crystal; system; method; remark; log10 of the reactive sticking coefficient at 300 °C, neglecting site blocking by the layer
decomposition of surface-bound N2H4 to surface-bound NH2NH and H on Ru(0001) with 5.9 coadsorbed C2H5 per nm²; in-plane cell area 1.02 nm²; harmonic transition-state theory on RPBE//rev-vdW-DF2; any barrier to entering the layer is left out; -14.6
the reaction O2* → 2 O* on Ir(111) precovered with 2.5 Me-amd per nm²; 1.61 nm² cell, Me-amd: N,N'-dimethylacetamidinate; harmonic transition-state theory on RPBE//rev-vdW-DF2; any barrier to entering the layer is left out; 0.0
reaction AlH3(N(CH3)3)* → AlH2(N(CH3)3)* + H* on Mo(110) precovered with 3.6 N(CH3)2 per nm²; in-plane cell area 1.12 nm²; harmonic transition-state theory on rev-vdW-DF2; "this method missed its lab check on clean surfaces' barriers; the layer rearranges into a higher form than its reference, and a lower one may exist; may be too fast, as any rise to the separated fragments isn't counted"; 0.0
reaction HCOOH* → HCO* + OH* on Rh(211) precovered with 1.7 hfac per nm²; 1.78 nm² cell, hfac: hexafluoroacetylacetonate; harmonic transition-state theory on RPBE//rev-vdW-DF2; "the layer has a lower arrangement that the search missed; the search may have missed a lower arrangement of the layer; any barrier to entering the layer is left out"; -10.1